compound & symmetry & case & theory & remark & result \\
\hline
a-SiO₂ surface, OH coverage 4.1 nm⁻² & - & reaction O-H* + O-SiI3* → (O)2SiI2* + HI (later ligand exchange; following O-H* + SiI4 → O-SiI3* + HI; the grafted Si is bonded to one O of the surface), 1.45 nm² cell & rev-vdW-DF2//r2SCAN+rVV10 & not checked against measurements; one patch of a glass that a learned potential made & energy of reaction to the separated products 0.38 eV; reaction energy, final state = products on the surface before desorption 0.08 eV; desorption energy of the gaseous product 0.30 eV \\
clean AlN(11-20) surface & - & reaction GeH4(g) → GeH3* + H* (dissociative adsorption; GeH3 goes to the N atom and H to the Al atom) at two bonded surface atoms (bare Al and bare N), 1.07 nm² cell & r2SCAN+rVV10 & - & zero-point energy correction to the activation barrier from the adsorbed state -0.01 eV; zero-point energy correction to the transition-state energy relative to the separated reactants 0.03 eV; change in zero-point energy upon adsorption, before any reaction 0.05 eV; ΔZPE of reaction from the separated reactants to the product 0.03 eV \\
amorphous In-Zn oxide (In:Zn = 1:1) & - & O atom (bonded to 3 In; 2.45 Å from the defect) at interstitial H (charge -1; as a hydroxyl; nearest metals In at 2.6 Å, In at 2.7 Å, In at 3.2 Å, In at 3.2 Å and In at 3.4 Å) & HSE06 on r2SCAN geometries & such values missed their lab check; a learned potential made the glass; it may ionize in a larger cell; metals trap two of the electrons, and in HSE06 such forms are almost never as stable as charge +1 & ¹⁷O NMR quadrupolar coupling parameter C_Q -3.56 MHz \\
otherwise H-passivated (110) surface of Ge & - & band of the Ge-H stretch of GeH bonded to three Ge (one mode per cell) beside the reacting site before the step GeH4(g) → GeH3* + H* (at two bonded surface atoms (bare Ge and bare Ge)), 1.4 nm² cell & r2SCAN+rVV10 & - & mean bond length ⟨r⟩ of the stretching bonds 1.550 Å; longitudinal interatomic force constant (Cartesian IFC) of the bond 14.3 eV/Å² \\
MgZnO₂ & Pmc2₁, No. 26 & Cr at the Zn position, an ordered alloy, in the growth that favours it most, with chemical potentials relative to the elements of -1.46 eV for Cr and 0 eV for Zn & r2SCAN with HSE06 band edges & the host itself is unstable; the chemical potentials are unsure; not checked against measurements & energy of formation for net charge +1 with the electron chemical potential at the VBM -1.29 eV; energy of formation for net charge 0 with the electron chemical potential at the VBM 2.25 eV \\
heavily Mg-doped InAlP₂ (P-4m2) with 3.12% substitution on the Al sublattice (3.4×10²⁰ cm⁻³) & - & ordered alloy, periodic array of neutral dopants, at the undoped r2SCAN lattice, no spin-orbit coupling & r2SCAN meta-GGA & not checked against measurements & valence band maximum relative to the Fermi level 0.143 eV; conduction band edge energy measured from the Fermi level 2.051 eV \\
fluorinated monoclinic HfO2(-111), with 18.3 F per nm² & - & C atom (bonded to 2 H, C and S) of intact adsorbed BuSH, coverage 0.76 per nm² & PBEsol ΔSCF on r2SCAN+rVV10 geometries & its lab check passed, but had no case like this; the surface is metastable, as it has a lower form; a bond of the surface opens & BE(C 1s) relative to E_vac of the surface prior to adsorption (single-line experimental calibration) 291.23 eV \\
Sr₅Ti₄O₁₃:Ca (Ruddlesden-Popper structure, 4 Ca in place of Sr per 2 f.u.) & - & lowest arrangement found, stress-free, space group C2221, the ideal Ruddlesden-Popper cell's axes a ≤ b, single domain at 0 K and fixed strain & r2SCAN+rVV10 with PBEsol's Born charges and ε∞ & this method missed its lab check & relative permittivity εr in the b direction from the D–E chord between ±1 MV/cm 147; b-axis polarization induced by an electric field of 1 MV/cm 12.92 μC/cm²; volumetric capacitive energy density at 1 MV cm⁻¹ along b 5.17 J/cm³ \\
aqueous cleavage of the Si-H bond of Si(OSiH3)2(SiH3)-H (a cluster model of silicon's native oxide) by F⁻ with NH4⁺ & - & 3 further explicit waters, etchant at 1 mol/L, its parts already together, associative path & ωB97M-V/SMD//B3LYP-D4 & this method missed its lab check & ΔG‡(25 °C, largest rise from reactants or any earlier minimum) 63.0 kJ mol⁻¹; common logarithm of the transition-state theory (TST) rate per bond per second with 1 molar pre-associated etchant at 25 °C 1.8 \\
adsorbate-free hexagonal-phase La₂O₃(0001) & - & ordered monolayer of the phosphonic acid C18H39O3P (R-PO(OH)2 → RPO3H* + H*, R = octadecyl, H* on a surface anion), 2.99 molecules per nm², 2 per cell & r2SCAN+rVV10 on rev-vdW-DF2 geometries & this kind of calculation missed its lab check; such changes were mostly too negative; protons moved, so the layer isn't quite the equation's product; includes a rearrangement of the surface & work function shift ΔΦ on coating (vacuum-level step, excluding band bending) -0.44 eV \\
In-Ga-O in the amorphous phase (In:Ga at. ratio 1:5) & - & O atom (bonded to 2 In and 1 Ga; 2.98 Å from the defect) at an O vacancy (charge 0; the missing O was bonded to 1 In and 2 Ga; nearest metals Ga at 1.3 Å, Ga at 1.4 Å, In at 2.6 Å, Ga at 3.3 Å and In at 3.7 Å) & r2SCAN meta-GGA & not checked against measurements; a learned potential made the glass; with the core hole its sign may differ & O 1s XPS binding energy shift (initial-state approximation) referenced to the mean of all O sites in the defect-free film -0.74 eV; O 1s binding energy shift without final-state effects, relative to the same atom in the absence of the defect -0.29 eV \\
gas-phase dissociative electron attachment e⁻ + NbCl5(OMe2) → NbCl4(OMe2)⁻ + Cl & - & - & ωB97M-V//ωB97X-D3(BJ) & not checked against measurements; far from the other functionals & thermochemical onset at 0 K 0.36 eV \\
Bi3/4H-SiC(0001):H (one H on each top-layer Si) & - & lowest form found, unreacted with the surface & rev-vdW-DF2 & the same calculation in r2SCAN+rVV10 missed its lab check & average binding energy per atom of the supported cluster, free-atom reference (positive = bound) 1.87 eV \\
hafnium(IV) carbide (HfC) & Fm-3m, No. 225 & vacancy-mediated migration of Si, on C's site, paired with a vacancy of C & r2SCAN meta-GGA & - & net Bader charge of the Si atom in the transition state -0.33 e; local magnetic moment on Si in the transition state 0 μ_B; transition-state relaxation volume 19.3 Å³; minimum Si-C distance at the transition state 1.83 Å \\
regular Si–Si linkage near the (001) Si/SiO₂ interface (model #2) & - & 1.9 Å into the Si from interface 1, total charge 0, reaction: Si-Si + NH3 → Si-NH2 + H-Si & RPBE & one path at one site in one model; an end point may not be fully relaxed; more than one step, with one saddle converged; not checked against measurements & energy of the transition state relative to the final state 1.80 eV \\
amorphous In-Ga-Zn oxide (In:Ga:Zn = 1:4:1) & - & O atom (bonded to 1 In and 2 Ga; 3.70 Å from the defect) at an O vacancy (charge 0; the missing O was bonded to 3 Ga; nearest metals Ga at 1.5 Å, Ga at 1.7 Å, Ga at 2.5 Å, Ga at 3.3 Å and Ga at 3.5 Å) & LAK on r2SCAN geometries & such values missed their lab check; a learned potential made the glass & ¹⁷O NMR quadrupolar coupling parameter C_Q 4.56 MHz \\